## the reaction RuH(PF2)* → RuH* + PF2* on Ru(0001)
RPBE//rev-vdW-DF2 results
activation barrier from the adsorbed reactant: 0.49 eV

## unsupported (-201) thin film of β-phase (C2/m) Ga₂O₃ with a thickness of 6 cation layers, clean surfaces, biaxial strain ε = -2%, indices of the 12.2 × 3.0 × 5.8 Å bulk cell
r²SCAN+rVV10 results
remark: not checked against measurements
in-plane stress along the cell's 2.98 Å edge (of the equally strained bulk crystal, positive if tensile): -8.33 GPa
in-plane stress perpendicular to the cell's 2.98 Å edge (of the equally strained bulk crystal, positive if tensile): -5.81 GPa
in-plane shear stress magnitude along the cell's 2.98 Å edge (of the equally strained bulk crystal): 0.01 GPa
surface stress along the cell's 2.98 Å edge (positive if tensile): -2.76 N/m
surface stress perpendicular to the cell's 2.98 Å edge (positive if tensile): -3.08 N/m
magnitude of the shear surface stress along the cell's 2.98 Å edge: 0.01 N/m